DFT results

formula, space group, functional, formation enthalpy [eV/atom], experiment
rock-salt HfN, Fm-3m, PET-OMAD-S (machine-learned potential), -1.94, "formation enthalpy -88.2 kcal/mol, or -1.91 eV/atom (B1, 298 K)"
Sc2BSi2, No. 139, GGA-PBEsol, -0.10, -